Simulation summary

m-hafnia, substitutional B impurity at the Hf site, charge +1, spin 1, about C1 symmetry, nucleus: Hf with 7 O at 2.03 to 2.25 Å, 6.3 Å from the atom with the most spin by r2SCAN on HSE06 geometries (remark: a lower, rearranged state exists; the isotropic part lacks core polarization) → isotropic hyperfine coupling constant of ¹⁷⁷Hf 14.7 MHz, ¹⁷⁷Hf anisotropic hyperfine parameter b (A∥ = a + 2b) 2.60 MHz
hafnon (hafnium orthosilicate), vacancy–vacancy complex (V_Hf–V_O), charge -3, spin 1/2, about Cs symmetry, nucleus: Hf with 8 O at 2.11 to 2.26 Å, 3.65 Å from the atom with the most spin by r2SCAN on HSE06 geometries (remark: the isotropic part lacks core polarization) → isotropic hyperfine coupling constant of ¹⁷⁷Hf 31.6 MHz, ¹⁷⁷Hf anisotropic hyperfine parameter b (A∥ = a + 2b) 2.15 MHz
HZO (HfZrO4) (space group Pc), vacancy–vacancy complex (V_O–V_Zr), polar orthorhombic phase, Hf and Zr in alternate (001) planes, charge -3, spin 1/2, on the O site with 1 Hf and 2 Zr at a mean 2.11 Å, about C1 symmetry, nucleus: Hf with 7 O at 2.04 to 2.25 Å, 6.07 Å from the atom with the most spin by r2SCAN on HSE06 geometries (remark: the isotropic part lacks core polarization) → isotropic hyperfine coupling constant of ¹⁷⁷Hf 9.34 MHz, ¹⁷⁷Hf anisotropic hyperfine parameter b (A∥ = a + 2b) 0.26 MHz